{"formula": "wurtzite beryllia", "sg": "P6_3mc", "case": "platinum in an interstitial position, minimum-energy geometry along the jump path", "xc": "DFT (PBEsol)", "remark": "a rival form or path lies close; not checked against measurements", "relaxation volume (charge 0) [Å³]": 25.1}